* monoclinic AgAlSe2O8 (C2/m): DFT-r2SCAN calculated lowest direct band-gap energy E_dir 2.369 eV
* tetragonal SrMgHgN2 (I4mm): DFT-HSE06 calculated lowest direct band-gap energy E_dir 1.590 eV, hole eff. mass (directional harmonic avg.) 0.598 m0
* MgScAlO4 (R3m): DD-PBE0 calculated lowest direct band-gap energy E_dir 7.043 eV
* tetragonal ordered Cs0.5Rb0.5LiTe (P4mm): evGW0@PBEsol calculated lowest direct band-gap energy E_dir 3.691 eV
* rhombohedral ordered Mg0.8Zn0.2O (R-3m), (0001) plane strained biaxially by +1.6%, remaining dimensions unchanged: DFT-PBEsol calculated lowest direct band-gap energy E_dir 3.195 eV
* cubic TaPtGa (F-43m), ε_[110] = +1%, uniaxial: DFT-PBEsol calculated lowest direct band-gap energy E_dir 0.956 eV
* orthorhombic Ga2BiAsO8 (Cmmm), same cell size and shape as Ga2BiSbO8: DFT-HSE06 calculated lowest direct band-gap energy E_dir 0.673 eV
* orthorhombic ordered Sc0.25Ga0.25Al0.5N (Pmm2), -1% biaxial strain parallel to (001): DD-RSH-CAM calculated lowest direct band-gap energy E_dir 4.525 eV
* orthorhombic Sr2CdO3 (Immm): TM calculated lowest direct band-gap energy E_dir 2.169 eV
* monoclinic Ba2Bi2O5 (P21/c): DFT-HSE06 calculated lowest direct band-gap energy E_dir 3.097 eV
* tetragonal GaAl2P3 (I-4m2), +2% biaxial strain parallel to (001): DFT-r2SCAN calculated lowest direct band-gap energy E_dir 1.880 eV
* tetragonal BTO, -0.8% biaxial strain parallel to (110): rSCAN calculated lowest direct band-gap energy E_dir 2.734 eV; vs expt.: unstrained BaTiO3 (P4mm): smallest direct gap = 3.05 eV (298 K, optical absorption)
* monoclinic Sc2InYN4 (Cm): evGW0@PBEsol calculated lowest direct band-gap energy E_dir 2.443 eV
* rhombohedral barium hexafluoroplumbate (BaPbF6) (R-3m): PBEsol+U+SOC calculated lowest direct band-gap energy E_dir 3.138 eV
* hexagonal calcium zinc oxysulfide (CaZnOS) (P63mc), ε_[11-20] = +1.5%, uniaxial: DFT-PBEsol calculated lowest direct band-gap energy E_dir 2.691 eV; vs expt.: unstrained CaZnOS (hexagonal, P63mc): band gap = 3.7 eV
* MgGa2Se3Te (P1), -0.75% uniaxial strain along [010]: DFT-PBEsol calculated lowest direct band-gap energy E_dir 1.614 eV